Computed values

A (010) slab of W3Ag [Immm] (8.8 Å thick film) was studied in DFT-r2SCAN, where its computed band gap equals 0.00 eV.

Nb3Te [Pm-3n] was studied in DFT-HSE06, where its computed band gap equals 0.00 eV. Measurements on Nb3Te (Pm-3n) find a band gap of 0 eV (A15, a metal, no gap).